We ran r2SCAN+U on MgVO₃ in #2 and found that its n-type DOS effective mass is 15 m_e, its CB effective density of states at 300 K is 1.4e+21 per cm³, its energy offset of the next same-spin conduction band is 0.01 eV, its mh* is 8.6 m_e, its density-of-states mass md* for holes is 10 m_e and its effective density of states in the valence band at 300 K is 8e+20 per cm³.
We ran HSE06 on PbAu₃O₆ in #12 and found that its calculated energy gap is 0.8 eV.
When KNaIrBr₆ in #149 is calculated with r2SCAN+rVV10, the unsigned on-site spin magnetic moment (Ir, w/ SOC) is 0.06 Bohr magnetons and the net spin magnetic moment including spin–orbit interaction is 0.11 μB per formula unit.
We ran r²SCAN on ScTi₅ in #15 and found that its bandwidth of spin-wave excitations is 251 meV and its lowest magnon velocity is 21 km/s.